Simulation summary

With rev-vdW-DF2, we obtain for Ir(CH$_2$CHCH$_2$)$_3$* + O* → Ir(CH$_2$CHCH$_2$)$_2$(CH$_2$CCH$_2$)* + OH* on Ir(111) predosed to 5.0 O per nm² (surface cell area 1.61 nm²) a TS C···H distance (bond cleavage) of 1.36 angstrom, a forming H-O bond distance at the TS of 1.35 angstrom, a magnitude of the imaginary vibrational wavenumber at the saddle point, slab kept rigid of 1309 cm-1, a q$_{ads}$(TS), net Bader charge of -0.23 e and a ZPE correction to E$_a$,fwd of -0.11 eV. With RPBE on rescaled rev-vdW-DF2 geometries, we obtain for a layer of atomic F on the Al-terminated γ-TiAl(110) surface (indices of the four-atom cell, 4.4 F atoms/nm²) (remark: the same calculation in rev-vdW-DF2 missed its lab check on pure metals) an integral adsorption energy per F atom relative to gaseous HF − ½ H$_2$, negative if exothermic of -1.36 eV. With DFT (r2SCAN), we obtain for a Si dangling bond (backed by two Si and one Ge, a model of the Pb1 centre) with added H near the interface of SiO$_2$/Si$_{0.5}$Ge$_{0.5}$(001) strained to Si (distance from interface 1 into the Si$_{0.5}$Ge$_{0.5}$: 1.0 Å) (remark: one site in one model; a lower structure may be missing; the same calculation in HSE06 missed its lab check) a binding energy of H referenced to interstitial H (8.4 Å into Si$_{0.5}$Ge$_{0.5}$), Fermi energy at the VBM of Si$_{0.5}$Ge$_{0.5}$, positive = bound of 2.48 eV, an energy to release H into an interstitial site 8.4 Å into Si$_{0.5}$Ge$_{0.5}$, Fermi level mid-gap in Si$_{0.5}$Ge$_{0.5}$ of 2.35 eV and a H trapping energy relative to the H interstitial 8.4 Å into Si$_{0.5}$Ge$_{0.5}$ (positive = bound), E$_F$ = E$_C$ of Si$_{0.5}$Ge$_{0.5}$ of 2.03 eV. Calculations on the reaction Ru(EtCp)2* + H* → Ru(EtCp)* + EtCpH* on Al/Ru-terminated RuAl(110) (EtCpH: 1-ethylcyclopentadiene) with r2SCAN+rVV10//rev-vdW-DF2 (remark: the same calculation in rev-vdW-DF2 missed its lab check; the path may rise further; only an estimate, as no saddle converged; the slab's lower magnetic state isn't used) yield an activation barrier from reactants adsorbed at infinite separation of 2.08 eV.